At the HSE06-D3(BJ)//r²SCAN+rVV10 level, the etch step (*Si)2(*SiCl)SiCl + H(g) → (*Si)2SiHCl + *SiCl• (H• breaking the Si-Si dimer bond) on (2×1)-reconstructed Si(100) carrying one Cl on every dimer atom (lateral cell area of 1.18 nm²) (remark: not checked against measurements) shows an adsorption energy before reaction (negative if bound) of -0.03 eV and a reaction energy (from the separated reactants to the product) of -1.22 eV.

According to r²SCAN-D4/SMD//B3LYP-D4, the aqueous cleavage of the Si-O bond of Si(OH)3-OSO2OH (a cluster model of SiO2 in sulfuric acid) by water (helped by H3PO4) (microsolvated by 3 extra waters, 1 mol/L etchant, associative route, not the most favorable path found) (remark: this method missed its lab check) has a Gibbs energy barrier at 25 °C (largest rise from the reactants or any minimum reached first) of 43.0 kJ/mol.

At the r²SCAN-D4//ωB97X-D3(BJ) level, the gas-phase dissociative ionization e⁻ + ZnCl(acac) → ZnCl⁺ + acac + 2 e⁻ (acac: acetylacetonato) (remark: not checked against measurements) shows a thermochemical threshold energy at 0 K of 13.20 eV.

At the r²SCAN+rVV10 level, gallium and scandium co-doped monoclinic Hf$_{0.5}$Zr$_{0.5}$O$_2$ (P21/c) on 6.25% and 6.25% of cation sites respectively, with 3.12% of O sites vacant for charge compensation (zero pressure, one Hf$_{14}$Zr$_{14}$Ga$_2$Sc$_2$O$_{62}$ SQS) shows an effective coordination number of Ga of 5.2, a mean bond length of Ga of 1.979 Å, an effective coordination number of Hf of 6.5, a mean bond length of Hf of 2.117 Å, an effective coordination number of Zr of 6.6 and a mean bond length of Zr of 2.134 Å.